Simulation summary

HfN7Ta2W4 (space group C2/m)
functional: PBE
volume: 10.9 Å³ per atom